Task: estimate the r²SCAN result for CuMo2O7 (space group C2) (remark: without LO-TO splitting).
Answer: highest-frequency Γ mode without LO–TO splitting 994 1/cm